First-principles data

layered hexagonal AlN alloyed with Ca and Zr (16.7% and 16.7% of the cation sublattice, respectively), flat layers imposed, clamped to the wurtzite phase's (0001) plane at 0% biaxial strain, one quasi-random Al32Ca8Zr8N48 cell / HSE06 on r²SCAN+rVV10 geometries (remark: not checked against measurements) / energy relative to the wurtzite film: 305.8 meV per formula unit
splitting of surface-bound HCOOH into surface-bound CHOH and O on the iridium (111) surface already carrying 1.9 cyclopentadienyl ligands per square nanometer, 1.61 nm² cell / harmonic transition-state theory on RPBE//rev-vdW-DF2 (remark: the layer has a lower arrangement that the search missed; any barrier to entering the layer is left out) / log10 of the reaction probability per collision from the gas (300 °C, if the layer doesn't block it): -16.0
β-Ga2O3 [C2/m], Ge_Ga-Be_Ga associate, charge +1, spin 1/2, on the Ga site with 4 O at a mean 1.84 Å and the Ga site with 4 O at a mean 1.84 Å, about C1 symmetry / DD-PBE0 on HSE06 geometries / net spin on all the Be atoms: -0.01 electrons / net spin on all the Ga atoms: -0.01 electrons / net spin on all the Ge atoms: 0.00 electrons / net spin on all the O atoms: 1.02 electrons
Ti3SiC2 [P63/mmc], molybdenum diffusion via vacancies, on Si's site, paired with a vacancy of Si / optB86b-vdW on r²SCAN geometries (remark: not checked against measurements; activation energies built on it missed their lab check) / migration barrier (within the (001) plane): 0.90 eV / top of the highest hop in which the guest moves (above the lowest guest-vacancy pair): 0.90 eV